First-principles data

According to r²SCANh, CsKCd2SPo2 (Cm) has a computed min. direct gap of 1.887 eV.

At the r²SCAN+rVV10 level, palladium(IV) oxide (PdO2) (No. 164) shows an atomic volume of 11 Å3/atom.

According to PBEsol, scandium monogermanide (ScGe) (No. 63) (-0.8% biaxial strain in the (001) plane) has an atomic volume of 18 Å3/atom.

At the r²SCAN+rVV10 level, NbAu (No. 51) shows an atomic volume of 17 Å3/atom.

According to SevenNet-0+D3(BJ) (machine-learned potential), MgHfSiO5 (No. 15) (remark: without LO-TO splitting) has a highest phonon wavenumber at q = 0 (without LO–TO splitting) of 971 1/cm.

According to LDA, HfTi2SiC4 (No. 156) (-0.8% biaxial strain in the (0001) plane) has a strain-induced change in total energy of 1.383 meV/atom and a mean in-plane stress σ_∥ (positive = tensile) of -1.971 GPa.

According to PBEsol, Zn3Al2Se6 (R3) has an electron effective mass of 0.14 m0.

According to r2SCAN, SnPd2Cu (No. 225) has an atomic volume of 15 Å3/atom.